Simulation summary

an O vacancy near the interface of nitrided SiO2 on the polar faces of 4H-SiC, 0.4 Å into the amorphous SiO2 from interface 1, the Si face, (0001), of 4H-SiC against nitrided SiO2, total charge 0, reaction: Si-Si + HF → Si-F + H-Si; RPBE (remark: one path at one site in one model; may include a change elsewhere in the stack; not checked against measurements); energy of the reaction-path starting point relative to the neutral site and HF at infinite separation 0.09 eV; transition-state energy relative to the isolated neutral site and gas-phase HF 1.22 eV; energy of the final state with respect to the neutral site plus free HF -0.81 eV
regular Hf-O bond near the interface of HfO2/nitrided SiO2 on Si(001), 1.1 Å into the amorphous SiO2 from interface 2, the first interface of SiO2 with HfO2, total charge 0, reaction: Hf-O + HF → Hf-F + H-O; HSE06 hybrid DFT (remark: one path at one site in one model; may include a change elsewhere in the stack; not checked against measurements); energy of the reaction-path starting point relative to the neutral site and HF at infinite separation -0.17 eV; energy of the final state with respect to the neutral site plus free HF 1.60 eV
normal Si–O bond near the interface of SiO2 on Si0.5Ge0.5(001) with its lattice strained to that of Si, 0.6 Å into the Si0.5Ge0.5 from interface 1, total charge 0, reaction: Si-O + HF → Si-F + H-O; RPBE (remark: one path at one site in one model; not checked against measurements); energy of the reaction-path starting point relative to the neutral site and HF at infinite separation 0.58 eV; transition-state energy relative to the isolated neutral site and gas-phase HF 1.51 eV; energy of the final state with respect to the neutral site plus free HF 1.18 eV